Formula	Case	Functional	Remark	Bond length F-Hf [Å]	Bond length F-Hf (to the adsorbate) [Å]
fluorinated monoclinic HfO2(-111) with a surface F density of 18.3 × 10¹⁴ cm⁻²	surface F atom (bonded to Hf, and to Hf of the adsorbate; 0.5 Å above the adsorbate-free surface's top heavy atom) beside intact adsorbed HfCp(NMe2)3, θ = 0.76 nm⁻²	r²SCAN+rVV10	the surface is metastable, as it has a lower form; a bond of the surface opens	1.99	2.38